{"compound": "Ag2BiSb", "space_group": "P-6m2", "method": "SevenNet-0 (machine-learned potential)", "lowest zone-center optical phonon frequency (negative if imaginary) [cm-1]": 27.60}
{"compound": "Ni2Fe", "space_group": "I4/mmm", "method": "EAM (force field)", "lowest zone-center optical phonon frequency (negative if imaginary) [cm-1]": 247.6}
{"compound": "ZnO (zinc(II) oxide)", "system": "-2% uniaxial strain parallel to [11-20]", "method": "Tersoff (force field)", "lowest zone-center optical phonon frequency (negative if imaginary) [cm-1]": 84.34}
{"compound": "C15 Pd2Ca", "system": "P = 4 GPa", "method": "MACE-MPA-0 (machine-learned potential)", "lowest zone-center optical phonon frequency (negative if imaginary) [cm-1]": 68.06}
{"compound": "cubic magnesium germanide", "method": "PET-OMAD-S (machine-learned potential)", "lowest zone-center optical phonon frequency (negative if imaginary) [cm-1]": 209.7}
{"compound": "LiCsO", "space_group": "Cmcm", "method": "PBEsol", "lowest zone-center optical phonon frequency (negative if imaginary) [cm-1]": 55.42, "average ε_∞": 3.078}
{"compound": "4H-SiC", "space_group": "P63mc", "system": "+2% uniaxial strain along [11-20], other dimensions held", "method": "Tersoff (force field)", "lowest zone-center optical phonon frequency (negative if imaginary) [cm-1]": 212.0}
{"compound": "ordered Sc0.5Al0.5N", "space_group": "P-3m1", "method": "PET-OMAD-S (machine-learned potential)", "lowest zone-center optical phonon frequency (negative if imaginary) [cm-1]": 121.7}